crystal; symmetry; system; functional; remark; result
Ni2Si; Pnma; interstitial S, most stable site, S taken from H2S with release of H2; RPBE on rescaled r2SCAN geometries; "not checked against measurements; the small cell strains the interstitial, raising its energy"; "E_sol (no ZPE) 4.39 eV; impurity solution energy after r2SCAN zero-point correction 4.32 eV"
NbSi2; P6222; Ca on Si's site; PBEsol on r2SCAN geometries; not checked against measurements; Ca impurity formation energy, referenced to bulk Ca and bulk Si 3.47 eV